DFT results

Q: What does r2SCAN give for Co substituting for Ni (13-fold site) in Ni8N [Fm-3m] (1 in 32)?
A: The a-axis lattice constant is 7.150 Å, the avg. dopant–NN distance is 1.880 Å and the ΔV/V (per-atom volumes) is 0.112 %.